tetragonal intermetallic Ti<sub>3</sub>TaRu<sub>4</sub> (110) surface in P4/mmm, no. 123, 4.3 Å film by PBEsol (remark: doubtful) -> workfunction 4.41 eV
tetragonal intermetallic CuIn<sub>5</sub> (100) surface in I4/mcm, no. 140, 10.4 Å film by HSE06 -> DOS near E<sub>F</sub> (about ±0.2 eV) 0.386 states/eV per atom
Zr2Ti2C3 in C2/m, (010) surface, 4.8 Å film by vdW-DF3-opt1 -> workfunction 3.49 eV
In5Ga3Se5S3 in Cm, Cd substituting for In (site 3 of 5), 10% Cd by r2SCAN+rVV10 (remark: doubtful: the moment doesn't fit the electron count, so bands are partly filled on this k-mesh) -> net spin magnetic moment per cell 0.577 μ_B, largest atomic spin magnetic moment 0.037 μ_B
orthorhombic AgNi<sub>2</sub>GaF<sub>8</sub> (silver nickel gallium fluoride) in Cmmm, no. 65, (100) slab, 10.0 Å film by r2SCAN+rVV10 (remark: doubtful: it includes the strain energy of another functional's geometry) -> E<sub>surf</sub> 0.75 J m⁻²
orthorhombic ordered MgS<sub>0.2</sub>Se<sub>0.8</sub> (010) surface in Immm, no. 71, 8.1 Å film by r2SCAN+D3(BJ) (remark: doubtful: it includes the strain energy of another functional's geometry) -> E<sub>surf</sub> 0.61 J m⁻²
orthorhombic Ag<sub>2</sub>CdSiS<sub>4</sub> in Pmn2<sub>1</sub>, no. 31 by PET-OMAD-S+D3(BJ) (machine-learned potential) -> bulk modulus 68 GPa
tetragonal intermetallic TiCuSn<sub>4</sub> in P4/mcc, no. 124 by MACE-MPA-0 (machine-learned potential) -> atomic volume 21.4 A^3/atom
rhombohedral KBiSSe (11-20) surface in R3m, no. 160, 6.2 Å film by LDA -> electron affinity (EA) 3.61 eV
epsilon-Fe<sub>5</sub>Al<sub>8</sub>, Cd-for-Al substitution (Cd<sub>Al</sub>) (12-fold site), 1 in 16 by r²SCAN -> DOS near E<sub>F</sub> (about ±0.4 eV) 0.419 states/eV per atom, spin polarisation in the vicinity of the Fermi level -50.25 %, net spin magnetic moment per cell 17.29 μ_B, largest atomic spin magnetic moment 2.304 μ_B
monoclinic intermetallic NiCu<sub>2</sub>Al<sub>2</sub> (010) surface in Cm, no. 8, 3.5 Å film by HSE06 (remark: doubtful: it includes the strain energy of another functional's geometry) -> E<sub>surf</sub> 1.61 J m⁻²
cubic intermetallic Nb<sub>6</sub>IrSn in Pm-3, no. 200, As-for-Sn substitution (As<sub>Sn</sub>), 1 in 4 by HSE06 -> DOS near E<sub>F</sub> (about ±0.4 eV) 0.771 states/eV per atom
monoclinic K<sub>2</sub>PdF<sub>4</sub> (potassium palladium fluoride) in C2/m, no. 12, (110) slab, 5.0 Å film by PBEsol -> E<sub>surf</sub> 0.29 J m⁻²
tetragonal BaYSe<sub>2</sub>F in P4/mmm, no. 123, In-for-Y substitution (In<sub>Y</sub>), 1 in 8 by r²SCAN -> a 5.559 Å, lattice parameter c 4.357 Å, ⟨d⟩ from the doped site to its 2 NNs 2.189 Å, lattice volume change on a per-atom basis -0.983 %
GaAlPAs in P3m1, (11-20) surface, 7.8 Å film by HSE06 -> ionization energy 5.95 eV
triclinic ordered Zr<sub>0.75</sub>Ti<sub>0.25</sub>N in P-1, no. 2, neutral vacant Ti site (Va<sub>Ti</sub>), 32-atom cell, from the pure elements by PBEsol (remark: doubtful: it relaxed to a cell whose proportions differ from the given one's by over 8%) -> E<sub>form</sub> 3.18 eV
delta-YH<sub>2</sub> by r²SCAN -> DOS near E<sub>F</sub> (about ±0.4 eV) 0.201 states/eV per atom
ilmenite CdSnO<sub>3</sub>, neutral native Cd interstitial (Cd<sub>i</sub>), 40-atom cell, from the pure elements by r2SCAN+D3(BJ) (remark: doubtful: the cell, or its vacuum, may be too small for this result) -> E<sub>form</sub> 3.13 eV
tetragonal TiNbSb (titanium niobium antimonide) in P4/nmm, no. 129 by optB86b-vdW -> DOS near E<sub>F</sub> (about ±0.2 eV) 0.592 states/eV per atom
hexagonal intermetallic HfAuIn in P-6m2, no. 187, Mg-for-In substitution (Mg<sub>In</sub>), 1 in 12 by TM (remark: doubtful: the cells may differ in a second way, such as a distortion that only some of them made, so their differences needn't come from the stated change) -> DOS near E<sub>F</sub> (about ±0.4 eV) 0.502 states/eV per atom
CaSn2Bi2 in Cmcm, (001) surface, 9.2 Å film by PBEsol -> mean nearest-neighbour (NN) spacing 3.137 Å, geometric slab thickness excluding atomic radii 7.282 Å, minimum distance between any two atoms 3.085 Å
Fe6SiGe2 in P31m, neutral Fe vacancy (13-fold site), 27-atom cell by PBEsol -> DOS near E<sub>F</sub> (about ±0.4 eV) 0.746 states/eV per atom, spin polarisation in the vicinity of the Fermi level -54.01 %, net spin magnetic moment per cell 33.79 μ_B, largest atomic spin magnetic moment 2.406 μ_B
rhombohedral intermetallic Ba<sub>4</sub>Au<sub>3</sub> (0001) surface in R-3m, no. 166, 9.1 Å film by r2SCAN+rVV10 -> calculated band gap 0.00 eV
orthorhombic Pb<sub>3</sub>SnS<sub>2</sub>Se<sub>2</sub> in Pmm2, no. 25, neutral vacant Pb site (Va<sub>Pb</sub>) (site 2 of 3), 32-atom cell by HSE06 -> calculated width of the largest electronic gap close to E<sub>F</sub> 0.439 eV, calculated gap between the highest occupied and lowest unoccupied levels 0.000 eV